{"compound": "Al₄AsInPSb₃", "space_group": "#1", "system": "80% unlike-species pairs, P1 ordering", "method": "MS1", "mean atomic volume [Å³ per atom]": 27}
{"compound": "alpha-PbO2-type GeO₂", "method": "G0W0+BSE", "n at 589 nm including e–h interaction": 2.005, "experimental value": "GeO2 (amorphous): refractive index 1.571"}
{"compound": "La₂O₆ScY", "space_group": "#14", "system": "(001)-plane biaxial strain: +0.8%", "method": "DFT-HSE06", "largest Y–ligand distance in the first coordination shell [Å]": 2.256, "perpendicular strain ε⊥ along the (001) normal [%]": -0.739}
{"compound": "ZrCo6Ge4Si2", "space_group": "P-6m2", "method": "PET-OMat-S (machine-learned potential)", "Voigt–Reuss–Hill shear modulus [GPa]": 102.7, "aggregate Young's modulus Y (VRH) [GPa]": 258.6, "elastic stiffness constant C11 [GPa]": 302.1, "elastic stiffness constant C12 [GPa]": 96.50, "elastic stiffness constant C13 [GPa]": 95.77, "elastic stiffness constant C33 [GPa]": 449.0}